According to r2SCAN, Mo$_{8}$W$_{2}$NbTa (P$\bar{1}$, #2) has a longest distance from Ta to its first shell of neighbours of 2.777 Å. At the MACE-MPA-0 (machine-learned potential) level, In$_{2}$Cu$_{2}$Sb (P$\bar{3}$m1, #164) shows a lowest optical phonon at the zone centre (negative if imaginary) of 64.29 cm⁻¹. According to SevenNet-l3i5 (machine-learned potential), TiV4W (F-43m) (+2% biaxial strain in the (001) plane, other dimensions held) (remark: without LO-TO splitting) has a highest zone-center phonon frequency of 242 cm⁻¹. At the r2SCAN level, tetragonal yttrium dicarbide (biaxial ε$_{∥}$ = +2%, (001) plane) (remark: without LO-TO splitting) shows a highest zone-center phonon frequency of 1685 cm⁻¹.